Computed values

Cs2AcLaSeS3 in Pm, #6 was studied in PBEsol0, where its calculated smallest valence-to-conduction band gap at the same k-point equals 3.921 eV.